formula; space group; case; theory; remark; result; expt.
AlMo(BO₃)₂; R-3; temperature: 300; Boltzmann equation in r2SCAN+U; without scattering by spins; "Tr(κ_ph)/3 at 300 K from the phonon Boltzmann equation at the r2SCAN+U level 32.62 W m⁻¹ K⁻¹; smallest principal value of the r2SCAN+U lattice thermal conductivity tensor at 300 K 27.1 W m⁻¹ K⁻¹; lattice thermal conductivity anisotropy κ_max/κ_min at 300 K (r2SCAN+U, BTE) 1.31"; -
HfVO₃; R-3; -; r2SCAN+U; -; formation energy -3.13 eV per atom; -
antiferroelectric orthorhombic NaNbO₃; Pbcm; -; r2SCAN; -; formation energy -2.74 eV per atom; formation enthalpy -1315.9 kJ/mol, or -2.7277 eV/atom (298 K)
In4Se3S2; C2/m; -; r2SCAN+rVV10; -; "degree of current spin polarization (negative when minority-spin dominated) 0.00 %; RMS Fermi velocity v_F,rms 7.65 10⁵ m/s; minimum plasma frequency over all directions 2.45 eV; electron mean free path–resistivity product λρ_0 28.4 10⁻¹⁶ Ω m²; ρ_0λ along the optimal transport axis 18.4 10⁻¹⁶ Ω m²; ρλ along the worst axis 60.2 10⁻¹⁶ Ω m²"; -